According to optB88-vdW//rev-vdW-DF2, the reaction CHCC* → CCC* + H* on Si-terminated ZrSi2(021) (axes c < a < b) (remark: the same calculation in rev-vdW-DF2 missed its lab check) has a transition-state energy relative to the adsorbed reactant of 1.45 eV. According to r²SCAN + spin-orbit coupling, ThCr2Si2-type YIr2Si2 (relaxed using the r2SCAN functional) has a ρ₀λ product along a (constant mean free path approximation) of 21.6 ×10⁻¹⁶ Ω m², a c-axis ρ₀λ figure of merit in the constant-mean-free-path approximation of 12.2 ×10⁻¹⁶ Ω m² and a ρ_0λ from the directionally averaged conductivity in the constant-mean-free-path approximation of 17.2 ×10⁻¹⁶ Ω m². At the B2GP-PLYP-D3(BJ)//ωB97X-D3(BJ) level, the gas-phase dissociative electron attachment e⁻ + GaMe2(OH) → GaMe2⁻ + OH (remark: not checked against measurements) shows a thermochemical threshold E_th(0 K) of 3.75 eV. At the CCSD(T)//ωB97X-D3(BJ) level, dissociative electron capture by gaseous InO2 to give InO⁻ and atomic oxygen (remark: not checked against measurements) shows a thermochemical threshold E_th(0 K) of 0.03 eV. At the r²SCAN+rVV10 level, tetragonal Hf0.5Zr0.5O2:C (P42/nmc, C at 6.25% of cations) (zero external stress, random alloy modelled by one Hf15Zr15C2O64 SQS) (remark: the tetragonal cell is distorted, and is tetragonal only on average) shows an average Born effective charge of C of 2.62 e, an average Born effective charge of Hf of 5.21 e, an average Born effective charge of Zr of 5.33 e and an average Born effective charge of O of -2.55 e. At the a collision-limit estimate on r²SCAN-D4//PBE0-D3(BJ) level, the gas-phase reaction TiH(OMe)3 → Ti(OMe)3 + H (remark: not checked against measurements) shows an upper-bound log10 k(p→∞) at 200 °C, with k in s⁻¹ of -10.4, an upper-bound log10 k(p→∞) at 300 °C, with k in s⁻¹ of -5.4 and an upper-bound log10 k(p→∞) at 400 °C, with k in s⁻¹ of -1.8. According to transition-state theory on rev-vdW-DF2//r²SCAN+rVV10, the reaction B-O-H* + HfCl4 → B-O-HfCl3* + HCl (next cycle's ligand exchange; following O-H* + BCl3 → O-BCl2* + HCl and then O-BCl2* + H2O → O-BCl(OH)* + HCl and then O-BCl(OH)* + H2O → O-B(OH)2* + HCl; the grafted B is bonded to one O of the surface) on α-cristobalite SiO2(101) surface with a single-silanol density of 4.9 nm⁻² (1.63 nm² slab cell) (remark: r2SCAN+rVV10 missed its lab check on barriers; the products lie above the transition state) has a log10 k (s⁻¹) for barrier crossing from the adsorbed state, 400 °C of 9.4. According to r²SCAN, an O atom (bonded to 1 In and 2 Ga; 2.65 Å from the defect) at an O vacancy holding two H (charge +2; as one H on metal and a hydroxyl; the missing O was bonded to 2 In and 1 Zn; nearest metals In at 2.1 Å, Zn at 2.1 Å, In at 2.2 Å, Ga at 2.9 Å and Zn at 3.4 Å) in a-InGaZnO4 obtained at a quenching rate of 3 K ps⁻¹ (remark: such values missed their lab check; a learned potential made the glass) has a ¹⁷O NMR quadrupolar coupling parameter C_Q of 4.45 MHz and a η (EFG) of 0.50. According to r²SCAN, C on Si's site next to interstitial O in β-Si3N4 in P63/m (charge -2, atom: C with 1 O at 1.23 Å and 2 N at 1.43 to 1.44 Å, part of the defect) has a net Bader charge on C in the ground state of 1.78 e. At the HSE06 on r²SCAN geometries level, the F-43m GaAs host with tellurium incorporated at 3.7% of the arsenic lattice positions (8.1×10²⁰ cm⁻³) (regularly spaced neutral dopants, constrained to the pristine r2SCAN cell, no SO coupling) (remark: not checked against measurements) shows a root-mean-square matrix element for electron scattering by dopants, multiplied by the cell volume, at wavevector transfer 0.64 Å⁻¹ and 0.49 eV from the band edge of 21 eV Å³. At the RPBE//r²SCAN+rVV10 level, the reaction Mo* + 5 CO(g) → Mo(CO)5(g) at the added Mo atom (originally bonded to 4 Mo) on Mo(110) (one adatom) (lateral cell area of 1.75 nm²) (remark: not checked against measurements) shows an energy change of the overall reaction per etched atom of -3.82 eV. According to ωB97M-V/C-PCM//B3LYP-D4, the aqueous cleavage of the Si-C bond of SiF3-CH3 (a cluster model of a low-k organosilicate) by HF (1 further explicit water, etchant at 1 mol/L, associative path) (remark: this method missed its lab check) has an effective activation Gibbs energy at 25 °C (maximum rise above the lowest preceding minimum, reactants included) of 158.3 kJ mol⁻¹ and a log10 of the pseudo-first-order Eyring rate constant per bond in s⁻¹ at 25 °C and 1 mol/L etchant of -14.9.